Within rev-vdW-DF2//r2SCAN+rVV10, an inhibitor layer of aniline (bound by aniline → aniline*) on Ir(111) (clean surface) (A = 1.59 nm² per cell) (remark: r2SCAN+rVV10 missed its lab check on layers' densities and losses; one more molecule would fit) is found to have a reaction energy per molecule for raising the grafting density from 0.6 to 1.3 nm⁻² of -1.97 eV and a reaction energy per molecule for raising the grafting density from 1.3 to 1.9 nm⁻² of -1.21 eV.